AlBN2 (space group Pmc21); DFT-PBEsol (remark: without LO-TO splitting); highest phonon wavenumber at q = 0 (without LO–TO splitting) 1008 cm^-1
monoclinic Ca1 O6 V2 (space group No. 12), -0.5% uniaxial strain parallel to [001]; DFT-r2SCAN; volume per atom 14.2 Å3/atom